Formula; Case; Functional; Remark; Result
the aqueous cleavage of the Si-O bond of Si(OH)3-OSi(OH)3 (a cluster model of SiO2) by water (helped by NH4⁺); 3 further explicit waters, etchant at 1 mol/L, associative path; ωB97M-V/SMD//B3LYP-D4; this method missed its lab check; "electronic energy of the adduct (third intermediate) referenced to the infinitely separated reactants -8.0 kJ mol⁻¹; electronic energy of TS4 (Si–O bond cleavage) relative to the separated reactants -7.7 kJ mol⁻¹; electronic energy ΔE of the product complex referenced to the free reactants -50.7 kJ mol⁻¹"
tBuCOOH adsorbed on Ru(0001), with a full layer of H in fcc hollows; coverage 0.99 per nm², intact; r2SCAN+rVV10; -; "deformation energy of the surface 0.01 eV; E_def(adsorbate) 0.01 eV; adsorbate-slab interaction energy, excluding deformation energies -0.53 eV; ΔE_c,nl on adsorption (nonlocal dispersion term) -0.40 eV"
non-crystalline InGaZnO4; "O atom (bonded to 3 In; 3.22 Å from the defect) at interstitial H (charge -1; as H on metal; nearest metals In at 1.8 Å, Zn at 2.0 Å, In at 2.2 Å, In at 2.7 Å and Zn at 2.8 Å)"; HSE06 on r2SCAN geometries; "such values missed their lab check; a learned potential made the glass; usually not the lowest form at this charge"; ¹⁷O NMR quadrupolar coupling parameter C_Q 5.85 MHz
zinc-blende InP; indium interstitial (In_i), charge +2, spin 1/2, about Td symmetry, nucleus: In with 4 P at 2.62 Å and 6 In at 3.14 Å, part of the defect and with the most spin; HSE06; -; "N↑ − N↓ in the atom's Voronoi cell 0.237 electrons; s-orbital spin population in the atom's PAW sphere 0.237 electrons; PAW-sphere p spin population of the atom -0.003 electrons; d-projected spin magnetization within the atom's PAW sphere -0.003 electrons"
polar Pca2_1 Hf0.5Zr0.5O2(111) slab between the (0001) faces of two ruthenium electrodes shorted together; 6 cation planes thick, ordered alloy, hcp Ru strained to fit the film, abrupt single-domain model, polarization counted from cubic fluorite, with Nb in place of all the outermost cations and 1/2 O added for each outermost cation at its top interface, polarized toward the top interface, at the interface that the polarization points away from; r2SCAN+rVV10; "not checked against measurements; the film became distorted at an interface"; "areal number density of film Hf to electrode Ru contacts 15.5 per nm²; smallest interatomic separation between film-side Hf and electrode-side Ru 3.00 Å; average Hf(film)–Ru(electrode) contact distance 3.43 Å"
polar orthorhombic Hf0.5Zr0.5O2 whose cation sites are 3.12% Y and 3.12% Ga, with 1.56% of the O sites vacant to compensate; zero external stress, single Hf15Zr15YGaO63 SQS cell, lowest-lying free (unconstrained) switching path found, 32-f.u. cell; r2SCAN+rVV10; not checked against measurements; ferroelectric switching barrier 33.5 meV per formula unit
SiClF3 adsorbed on Si-terminated IrSi(011) (axes b < a < c); -; r2SCAN+rVV10//rev-vdW-DF2; the same calculation in rev-vdW-DF2 missed its lab check on binding energies; "ΔG_ads (harmonic approximation, 200 °C, 10 Pa) 0.76 eV; ΔG_ads (harmonic approximation, 300 °C, 10 Pa) 0.99 eV; ΔG_ads (harmonic approximation, 400 °C, 10 Pa) 1.21 eV"
free-standing ZrO2 slab (parent phase: monoclinic P21/c, orientation: (001), cation layers: 6); clean surface, 1×2 supercell; r2SCAN+rVV10; not checked against measurements; "cation-plane spacing d(1–2), numbered from the outermost plane, mean of top and bottom 2.634 Å; cation-plane spacing d(2–3), numbered from the outermost plane, mean of top and bottom 2.638 Å; cation-plane spacing d(3–4), numbered from the outermost plane, mean of top and bottom 2.641 Å"